* Sc2InN3 (space group P-3m1), O substituting for N (next to 6 Sc), 1 in 12: DFT-LDA calculated largest energy gap near the Fermi level 0.996 eV, calculated HOMO-LUMO energy gap ΔE_HL 0.000 eV
* tetragonal ordered Hf0.5Zr0.5C (space group No. 123), neutral Zr-on-Hf antisite defect, 32-atom cell: TPSS N(E) within ~0.4 eV of E_F 0.149 states/eV per atom
* tetragonal Sc2Ni2Sn(100) surface (space group No. 127), 7.1 Å film: GGA-PBE mean nearest-neighbor separation 2.581 Å, separation of the film's two opposite outermost atomic planes 5.594 Å, minimum interatomic distance 2.486 Å
* monoclinic VSnS4 (space group No. 10), ultrathin sheet, 2 layers: PBE+D3(BJ) E_vac − E_F 5.96 eV
* monoclinic Al2Ga2PAs3 (space group No. 6): GGA-PBEsol unit cell dimension a 5.608 Å, length of lattice vector b 3.971 Å, lattice constant c 7.951 Å
* cotunnite-type CaH2(100) surface, 8.9 Å film: HSE06@PBE EA 1.69 eV
* monoclinic Tl2SrPbI6 (space group No. 12): HSE06@PBE calculated band-gap energy 3.10 eV
* Mo3Te5Se, sheet: GGA-PBEsol (remark: doubtful) valence band maximum below the vacuum level 5.06 eV
* SnPbSi4Ge6 (space group Pm), neutral Ge vacancy (site 6 of 6), 24-atom cell: GGA-PBE N(E) within ~0.4 eV of E_F 0.239 states/eV per atom
* tetragonal SrMg2Ag (space group No. 123): r²SCAN N(E) within ~0.4 eV of E_F 0.545 states/eV per atom
* rhombohedral Bi (space group No. 166): PBEsol+SOC (remark: doubtful) N(E) within ~0.4 eV of E_F 0.230 states/eV per atom
* monoclinic In2AlPAs2(010) surface (space group No. 8), 8.3 Å film: GGA-PBE calculated band-gap energy 1.27 eV
* rhombohedral BiSbSe3 (space group No. 160), ultrathin sheet, 3 layers: DFT-LDA valence band maximum below the vacuum level 5.38 eV
* rhombohedral CdZnAsI(11-20) surface (space group No. 160), 6.6 Å film: GGA-PBE calculated band-gap energy 1.68 eV
* orthorhombic Mo2C(010) surface, 9.1 Å film: GGA-PBE E_vac − E_F 4.17 eV; vs lab value: Mo2C (phase not stated): work function = 4.74 eV
* infinite-layer CaCuO2: GGA-PBEsol N(E) within ~0.4 eV of E_F 0.178 states/eV per atom